- TiGeS2Se2, freestanding sheet: RPBE (remark: doubtful: the cell and its end members may not have kept one structure) mixing energy relative to isostructural TiSSe and GeSSe sheets 2.045 meV/atom